DFT results

InAl6N7 (space group Imm2), Mg substituting for Al (site 2 of 3), 16.7% Mg / SCAN / total spin magnetic moment of the cell 1 Bohr magnetons / maximum local spin moment 0.422 Bohr magnetons
palmierite-type Ba3O8V2, Hf substitutional on vanadium, 1 in 4 / SCAN+rVV10 / total spin magnetic moment of the cell 1 Bohr magnetons / maximum local spin moment 0.358 Bohr magnetons
CuSiO3 (space group Pmma), Nb substituting for Si, 12.5% Nb / PBEsol (remark: not the ground state) / total spin magnetic moment of the cell 7 Bohr magnetons / maximum local spin moment 0.655 Bohr magnetons
GeHf2O8Zr (space group I-42m), neutral F in an interstitial position, 24-atom cell / LAK / total spin magnetic moment of the cell 1 Bohr magnetons / maximum local spin moment 0.213 Bohr magnetons
NbCl3Br (space group C2/m), neutral Cu interstitial, 30-atom cell / rVV10 / total spin magnetic moment of the cell 1 Bohr magnetons / maximum local spin moment 0.294 Bohr magnetons
In2MnO8Te (space group Cmmm), Mg substitutional on In, 1 in 4 / r2SCAN / total spin magnetic moment of the cell 5 Bohr magnetons / maximum local spin moment 2.578 Bohr magnetons
6H-SZn, Si substitutional on S (site 1 of 3), 1 in 24 / LDA (remark: doubtful: the moment doesn't fit the electron count, so bands are partly filled on this k-mesh) / total spin magnetic moment of the cell 0.625 Bohr magnetons / maximum local spin moment 0.319 Bohr magnetons
Al2Hf3O12Sr3 (space group R3), neutral Al vacancy (site 1 of 2), 40-atom cell / vdW-DF2 / total spin magnetic moment of the cell 3 Bohr magnetons / maximum local spin moment 0.652 Bohr magnetons
MgO4S (space group Pmn21), Ag substitutional on Mg, 1 in 4 / AM05 / total spin magnetic moment of the cell 0.929 Bohr magnetons / maximum local spin moment 0.420 Bohr magnetons
ε-FeSi (space group P213), Bi substituting for Si, 1 in 16 / r2SCAN (remark: doubtful: the moment doesn't fit the electron count, so bands are partly filled on this k-mesh) / total spin magnetic moment of the cell 15.96 Bohr magnetons / maximum local spin moment 1.424 Bohr magnetons
Sr2HfTiO6 (space group C2/m), V substituting for Ti, 1 in 4 / TASK / total spin magnetic moment of the cell 1 Bohr magnetons / maximum local spin moment 1.043 Bohr magnetons
Ba3Nb2O9Sr (space group P-3m1), Cs substitutional on Ba (12-fold site), 1 in 9 / r2SCAN / total spin magnetic moment of the cell 1 Bohr magnetons / maximum local spin moment 0.139 Bohr magnetons
Cr3GaSe8Zn2 (space group R-3m), neutral Ga self-interstitial, 28-atom cell / LDA (remark: not the ground state; doubtful: the moment doesn't fit the electron count, so bands are partly filled on this k-mesh) / total spin magnetic moment of the cell 17.37 Bohr magnetons / maximum local spin moment 2.703 Bohr magnetons
AlBaHSn (space group P3m1), neutral Ba vacancy, 36-atom cell / r2SCAN (remark: doubtful: the moment doesn't fit the electron count, so bands are partly filled on this k-mesh) / total spin magnetic moment of the cell 1.5 Bohr magnetons / maximum local spin moment 0.135 Bohr magnetons
AsO2Rb (space group Pbcm), neutral Rb vacancy, 32-atom cell / PBEsol / total spin magnetic moment of the cell 1 Bohr magnetons / maximum local spin moment 0.124 Bohr magnetons
AgCrSe3Sr (space group P21/m), Cu substitutional on Ag, 1 in 4 / r2SCAN / total spin magnetic moment of the cell 12 Bohr magnetons / maximum local spin moment 3.096 Bohr magnetons